First-principles data

* Ta2ZrSi9C12 [P31m, trigonal]: WC (remark: doubtful: it includes the strain energy of another functional's geometry) mixing enthalpy with respect to P3m1 TaSi3C4 and P3m1 ZrSi3C4 -0.980 meV atom⁻¹